Simulation summary

Crystal  Theory  Remark  Nearest-neighbour W_ads–Si_surf distance [angstrom]  Shortest bond from adsorbate W to surface W [angstrom]  Nearest-neighbour F_ads–Si_surf distance [angstrom]  Nearest-neighbour O_ads–Si_surf distance [angstrom]  r_max(W–F), adsorbate-internal bonds [angstrom]  Intramolecular W–O bond length of the adsorbed species [angstrom]
W(OH)F4(ads) on Si-terminated WSi2(112), tetragonal phase  rev-vdW-DF2  some starts fell apart, so it may be short-lived  2.54  2.87  1.81  1.75  2.16  2.20